Calculated properties

Within r2SCAN+rVV10, P63/m Nb3Se4(10-10) on P42/mnm MgSb2O6(001) is found to have a smallest cross-interface atomic separation of 1.78 Å and an interface dipole Δ of -1.94 eV. single-layer WS2/TiTe2 was studied in r2SCAN+rVV10, where its unrelaxed interfacial cleavage energy equals 0.272 J/m2, its monolayer–substrate separation equals 3.56 Å, its contact work function equals 5.03 eV and its vacuum level shift on adding the 2D layer equals -0.0361 eV. HfO12PbTa2Y2 (P2/c, no. 13) was studied in r²SCAN, where its calculated bandgap energy equals 2.6 eV. Within r2SCAN+rVV10 with HSE06 band edges, a film of orthorhombic Mg2SiO4(100) on tetragonal PtS(110) is found to have a valence band offset ΔEv (positive if lower in PtS) of -3.20 eV and a conduction band offset ΔEc (positive if lower in PtS) of 2.01 eV. Pnma YAlO3(001) on Fd-3m La2Zr2O7(110) was studied in r2SCAN+rVV10 with HSE06 band edges, where its valence band offset ΔEv (positive if lower in La2Zr2O7) equals -0.457 eV and its conduction band offset ΔEc (positive if lower in La2Zr2O7) equals 1.35 eV. Within r2SCAN+rVV10, orthorhombic Y3Ge5(001) on trigonal Ta2C(0001) is found to have a work of separation of 3.77 J/m2, a smallest cross-interface atomic separation of 2.52 Å and a V_CPD of -0.626 eV. Within HSE06 with spin–orbit coupling, the interface of GaAs1−xPx (x = 0.5) with Zn0.75Mg0.25S0.25Se0.75 (substrate: Ge(110)) (remark: this method failed a lab check: barrier for electrons) is found to have a conduction band offset ΔEc (positive if lower in GaAs0.5P0.5) of -0.0626 eV. Within r2SCAN+rVV10, Si2Te2Y3 (P-6m2, no. 187) (partner: Mg(0001)) is found to have a Wad on Mg(0001) (r²SCAN+rVV10) of 1.70 J/m2. Within r2SCAN+rVV10 with HSE06 band edges, P63/mmc Ti(10-11) on F-43m AlAs(110) (remark: this method failed a lab check: a barrier's change between two metals on one substrate) is found to have an n-type Schottky barrier height of 0.669 eV and a p-type Schottky barrier height of 1.31 eV. Within r2SCAN+rVV10, rock-salt LiF(100) on orthorhombic LaYO3(100) is found to have a work of separation of 0.664 J/m2, a smallest cross-interface atomic separation of 1.86 Å and an interface dipole Δ of -0.903 eV. monoclinic MgWO4(010) on orthorhombic SrCaSi(100) was studied in r2SCAN+rVV10, where its work of separation equals 0.931 J/m2, its smallest cross-interface atomic separation equals 2.39 Å and its interface dipole Δ equals 1.02 eV. Within r2SCAN with HSE06 band edges, the GaP(110)–Yb interface (remark: this method failed a lab check: a barrier's change between two contacts on one III–V crystal; this method failed a lab check: a barrier's change between two nitrides or other such compounds on Si or Ge) is found to have an n-type Schottky barrier height of 1.07 eV and a p-type Schottky barrier height of 1.17 eV.